When the (0001) surface of TiCo3 [R-3m] (12.3 Å film) is calculated with PBEsol (remark: doubtful), the WF is 4.86 eV.
When the (110) facet of Mg-Zn-Al compound Mg3ZnAl [C2/m] (thickness t = 16.7 Å) is calculated with HSE06, the WF is 3.78 eV.